Computed values

According to r2SCAN, an O atom (bonded to 2 Ga and 1 Zn; 3.65 Å from the defect) at interstitial H (charge -1; as H on metal; nearest metals Zn at 1.6 Å, Zn at 1.7 Å, Zn at 2.8 Å, Ga at 3.0 Å and Zn at 3.1 Å) in non-crystalline Ga-Zn oxide of metal composition Ga:Zn = 2:1 (remark: not checked against measurements; a learned potential made the glass; usually not the lowest form at this charge; without the cell's charged background, about 0.2 eV higher per unit of positive charge; with the core hole its sign may differ) has an O 1s binding energy shift in the initial-state approximation, relative to the O mean in the pristine film of 0.44 eV and an initial-state chemical shift of the O 1s XPS binding energy from the same atom's defect-free value of 0.09 eV. At the r2SCAN+rVV10 level, the reaction S(g) → S(surface) on initially clean NiSi(010) (Pnma setting, b the shortest axis) after adsorption of 14.2 S/nm² (simulation cell with a 1.13 nm² cross-section parallel to the surface) (remark: not checked against measurements; a rebuilt layer, which a real surface needn't reach; the starting surface has a lower form) shows a mean ΔE_rxn from zero up to this coverage of -4.37 eV. At the transition-state theory on rev-vdW-DF2 with r2SCAN+rVV10's prefactor level, the Rh adatom on single-layer 1T-ZrS₂ (remark: the same calculation in r2SCAN+rVV10 missed its lab check on barriers) shows a single-path hopping rate in the most favorable direction at 25 °C of 0.00038 s⁻¹, a single-path hopping rate in the most favorable direction at 100 °C of 0.63 s⁻¹, a single-path hopping rate in the most favorable direction at 250 °C of 3000 s⁻¹ and a single-path hopping rate in the most favorable direction at 400 °C of 320000 s⁻¹. According to r2SCAN+rVV10, one Sb adatom at the A step of Pt(111), the step with a square microfacet (remark: the slab's magnetism may be an artefact) has an energy at the lower step edge relative to the terrace of -0.769 eV. At the transition-state theory on r2SCAN+rVV10 level, the reaction SiH3(NiPr2) → SiH3* + NiPr2* (dissociative adsorption) on W(110)-(2×1)-O surface (0.5 ML, threefold hollow sites) (cell cross-section 1.13 nm² parallel to the surface) (remark: this method missed its lab check on barriers; a barrierless path may exist) shows a log k (base 10, s⁻¹) referenced to the adsorbed state, T = 100 °C of -7.9, a log k (base 10, s⁻¹) referenced to the adsorbed state, T = 200 °C of -3.4, a log k (base 10, s⁻¹) referenced to the adsorbed state, T = 300 °C of -0.6 and a log k (base 10, s⁻¹) referenced to the adsorbed state, T = 400 °C of 1.5. At the HSE06 on r2SCAN geometries level, an O atom (bonded to 2 In and 2 Zn; 2.52 Å from the defect) at an O vacancy (charge +2; the missing O was bonded to 1 In and 4 Zn; nearest metals Zn at 2.0 Å, Zn at 2.1 Å, Zn at 2.3 Å, In at 2.4 Å and Zn at 3.0 Å) in non-crystalline In-Zn oxide of metal composition In:Zn = 1:3 (remark: such values missed their lab check; a learned potential made the glass; includes a lasting rearrangement of the glass) shows a C_Q(¹⁷O) of 2.80 MHz. According to TASK on r2SCAN geometries, fluorine-doped GeO₂ in the rutile (P42/mnm) structure (F on 3.12% of O sites, 2.2×10²¹ F atoms per cm³) (periodic charge-neutral doping, pristine r2SCAN lattice constants, SOC not included) (remark: not checked against measurements) has a v_doped/v_undoped (band velocity at the Fermi surface, supercell folding corrected) of 1, a spectral weight of the band crossing EF after unfolding of 97 %, a F contribution to the band at the Fermi level of 1.3 % and a contribution of the replaced host atom to the band at the Fermi surface before doping of 1.4 %. At the rev-vdW-DF2//r2SCAN+rVV10 level, the etch step (*O)3SiF + HF(g) + NH3(g) → (*O)2SiF2 + *OH + NH3(g) (HF breaking the Si-O back bond, with NH3 as the proton's relay) on (101) face of α-cristobalite SiO₂ carrying 4.9 NH₂ per nm² (computational cell spanning 1.63 nm² in the surface plane) (remark: not checked against measurements; a better way to the gas may need less; the surface is metastable, as it has a lower form) shows an energy required to desorb the volatile reaction product of 0.39 eV. According to ωB97M-V/SMD//B3LYP-D4, Ge–Ge bond scission in the Ge model cluster Ge(OH)F₂–GeH₃ by F⁻(aq) (explicit solvation by 3 further H2O, 1 mol dm⁻³ etchant, by an associative mechanism) (remark: this method missed its lab check; B3LYP-D4 and ωB97M-V disagree, so the saddle may be misplaced; ωB97M-V's barriers for Ge and SiGe are far above those from measured etch rates) has a Gibbs free energy barrier at 25 °C (largest rise from the reactants or any preceding minimum) of 139.5 kJ mol⁻¹, a log10 k (Eyring, per bond, k in s⁻¹, 25 °C, 1 M etchant) of -11.7 and a per-bond log_10(k_TST/L mol⁻¹ s⁻¹) at 25 °C in the dilute limit of -11.7. At the r2SCAN ΔSCF level, an O atom (bonded to 3 Al at 1.73 to 1.90 Å; bonded to the added Al; 2.8 Å into the amorphous Al2O3 from the electrode's outer plane) at Al on Mo's site (1.0 Å outside the electrode's outer plane) in a stack of Mo(110)/a-Al₂O₃/Mo(110) stack with 6.2 extra O atoms per nm² (remark: atoms' shifts narrowly missed their lab check; one small model of the interface; the stack has a lower, rebuilt form; the oxide's binding energies are probably too high) shows an O 1s XPS peak position in binding energy (EF = 0, calibrated to one measured peak) of 531.58 eV. At the PBEsol level, polar orthorhombic (Pca21) ZrO2 with Mg on 6.25% of the cation sites and Mo on 6.25% of the cation sites (stress-free, one quasi-random Zr28Mg2Mo2O64 cell, single domain, axis 1 the long one and 3 along the polarization as counted from fluorite) (remark: not checked against measurements) shows a piezoelectric modulus e33 of -1.79 C/m2, a piezoelectric modulus e31 of -2.38 C/m2, a piezoelectric modulus e32 of -2.01 C/m2, a piezoelectric modulus e15 of -0.34 C/m2 and a piezoelectric modulus e24 of 0.84 C/m2. At the HSE06 level, the point defect Moᵢ in alpha-quartz GeO₂ (in the lowest-energy configuration along its migration path) (remark: a rival form or path lies close; not checked against measurements) shows a relaxation volume at charge +2, Fermi level at the top of the valence band of 21.8 Å³ and a V_rel (q = +2, EF = CBM) of 39.7 Å³. According to PBEsol on HSE06 geometries, Mg on Zr's site next to Ta on Zr's site in monoclinic ZrO2 (P21/c) (charge -2, spin 1/2, about C1 symmetry, nucleus: Mg with 6 O at 2.04 to 2.28 Å, part of the defect, 3.17 Å from the atom with the most spin) has a ²⁵Mg quadrupolar coupling constant CQ of 3.48 MHz and an atomic spin population (Voronoi partitioning) of 0.001 electrons. At the r2SCAN level, an Co atom dissolved interstitially in amorphous Al₂SiO₅ (q = 0, ensemble mean over amorphous models, lowest-energy site in each) (remark: not checked against measurements; a learned potential made the glass) shows a heat of solution relative to bulk Co of 2.67 eV and a solution energy referenced to the isolated Co atom of -1.95 eV. At the HSE06 ΔSCF on r2SCAN+rVV10 geometries level, a surface O atom (bonded to 3 La, and to Si of the adsorbate; 0.7 Å above the adsorbate-free surface's top heavy atom; one of 2 alike) beside reacted Si2Cl6 (split into Cl4Si2 (on La and O) and 2 × Cl (on La)) on bare hexagonal La2O3(0001) (coverage 0.83 per nm²) (remark: its lab check passed, but had no case like this; the substrate's O line converged slowly; other products may be lower; a little less sure, as it converged slowly) shows a ΔBE(O 1s) vs. the substrate peak of 2.29 eV. According to r2SCAN, Ni impurity at the bcc-Mo Σ13(431)[1̄11] STGB (substitutional at the most open Mo site, one solute per 1.01 nm²) (remark: this method missed its lab check) has a ΔE_seg (bulk Mo substitutional reference, negative = exothermic segregation) of -0.04 eV.